Simulation summary

compound, space group, functional, result
orthorhombic HfNbZr₆, "Amm2, orthorhombic", DFT-r2SCAN, average atomic basin volume of hafnium from Bader analysis 23.5 Å³; average atomic basin volume of zirconium from Bader analysis 21.2 Å³; average atomic basin volume of niobium from Bader analysis 29.3 Å³
orthorhombic Ni₃SnY₄, "Pmm2, orthorhombic", DFT-r2SCAN, average atomic basin volume of yttrium from Bader analysis 17.4 Å³; average atomic basin volume of nickel from Bader analysis 24.7 Å³; average atomic basin volume of tin from Bader analysis 32.8 Å³
orthorhombic InS₆Tm₃, "Pnnm, orthorhombic", DFT-r2SCAN, average atomic basin volume of thulium from Bader analysis 14.3 Å³; average atomic basin volume of indium from Bader analysis 14.5 Å³; average atomic basin volume of sulfur from Bader analysis 24.8 Å³
orthorhombic BaClCuO₂, "Cmcm, orthorhombic", DFT-r2SCAN, average atomic basin volume of barium from Bader analysis 25.4 Å³; average atomic basin volume of copper from Bader analysis 11.8 Å³; average atomic basin volume of oxygen from Bader analysis 15.1 Å³; average atomic basin volume of chlorine from Bader analysis 35.0 Å³